{"compound": "wurtzite aluminum nitride", "system": "(Ca_Al + Hf_Al) complex, charge 0, atom: Ca with 4 N at 2.19 to 2.23 Å, part of the defect", "method": "PBEsol ΔSCF on r2SCAN geometries", "remark": "such values missed their lab check, which had only other elements", "ΔEB(Ca 2p) relative to Ca_Al (q = -1) [eV]": 0.62}
{"compound": "rhombohedral lanthanum aluminate", "space_group": "R-3c", "system": "(Ca_La + H_i) complex, charge 0, atom: Ca with 1 H at 2.26 Å, 11 O at 2.42 to 2.98 Å and 2 Al at 3.05 to 3.06 Å, part of the defect", "method": "PBEsol ΔSCF on r2SCAN geometries", "remark": "such values missed their lab check, which had only other elements", "ΔEB(Ca 2p) relative to Ca_La (q = -1) [eV]": -0.07}
{"compound": "α-Al2O3", "space_group": "R-3c", "system": "C on O's site next to Ca on Al's site, charge +1, atom: Ca with 5 O at 2.11 to 2.54 Å and 1 C at 2.46 Å, part of the defect", "method": "HSE06 ΔSCF on r2SCAN geometries", "remark": "such values missed their lab check, which had only other elements", "ΔEB(Ca 2p) relative to Ca_Al (q = -1) [eV]": 1.82}